Calculated properties

r2SCAN gives Hf6AlGaP [P-6, No. 174] a calculated band gap of 0.00 eV.
evGW0@r2SCAN gives ScBiO4 [Cmmm] (-0.5% biaxial strain in the (010) plane) a calculated band gap of 2.23 eV.